DFT results

Formula, Symmetry, Case, Functional, IP [eV]
SrHF(101) surface, P4/nmm, 13.3 Å film, r2SCAN meta-GGA, 4.9